Simulation summary

According to r²SCAN, an O atom (bonded to 4 In; 3.14 Å from the defect) at interstitial H (charge -1; as a hydroxyl; nearest metals Zn at 2.4 Å, In at 2.6 Å, In at 2.7 Å, In at 2.7 Å and In at 2.8 Å) in amorphous phase of In-Ga-Zn-O with 5:1:3 cation stoichiometry (remark: such values missed their lab check; a learned potential made the glass; it may ionize in a larger cell; metals trap two of the electrons, and in HSE06 such forms are almost never as stable as charge +1; the sign means little, as η is near 1) has a ¹⁷O quadrupolar coupling constant C_Q of 2.65 MHz and an asymmetry parameter of the nuclear quadrupole interaction of 0.97.
According to r²SCAN-D4/SMD//B3LYP-D4, the aqueous cleavage of the Si-F bond of Si(OSiH3)3-F (a cluster model of fluorinated SiO2) by water (helped by F⁻) (3 further explicit waters, etchant at 1 mol/L, associative path) (remark: this method missed its lab check) has a relative Gibbs energy of the post-reaction complex (25 °C, separated reactants as zero) of 18.6 kJ mol⁻¹.
According to r²SCAN+rVV10, (3-aminopropyl)triethoxysilane adsorbed on amorphous SiO2 with 4.1 F per nm² (coverage 0.69 per nm², intact) (remark: one small patch, and a learned potential made the glass; the surface is metastable, as it has a lower form) has a d_min(N_ads-Si_surf) of 2.01 angstrom, a largest Δd(C-N) on adsorption of 0.031 angstrom, a largest Δd(N-H) on adsorption of 0.014 angstrom and a largest Δd(Si-O) on adsorption of -0.013 angstrom.
At the HSE06 on r²SCAN+rVV10 geometries level, an NbOI2-type monolayer of NbOBr2 (at +4% biaxial strain, relaxed from a polar start) (remark: not checked against measurements) shows a 2D electric polarization in the plane of the sheet of 212 pC/m and a cation effective charge over the full polar displacement of 8.2 e.